{"formula": "Cu2TlAlSe2S2", "sg": "P1", "xc": "HSEsol", "ΔH_mix relative to Cu2TlAlSe4 (I-4) and Cu2TlAlS4 (I-4) [meV/atom]": 2.911}